H abstraction from H2O* forming OH* and H* on Ru(10-15) functionalized with 1.8 acac per nm², 1.69 nm² cell, acac: acetylacetonate by RPBE//rev-vdW-DF2 (remark: the barrier may be far too high, as the path may not begin at the reactant's lowest pose; the clean surface's cell may differ in width) => ΔEa,app (covered − clean), with gas-phase reference states 0.25 eV